Simulation summary

crystal & space group & case & method & surface formation energy [J/m^2] \\
\hline
cubic YbIn$_{3}$ intermetallic & Pm$\bar{3}$m & (111) facet, 5.3 Å thick film & r2SCAN meta-GGA & 0.70 \\